Simulation summary

When ordered Co$_2$WSi$_{0.5}$Ge$_{1.5}$ (Amm2) is calculated with DFT-PBEsol (remark: doubtful: the cell and its end members may not have kept one structure), the formation energy referenced to the I4/mmm phases of Co$_2$WSi$_2$ and Co$_2$WGe$_2$ is -0.368 meV atom⁻¹.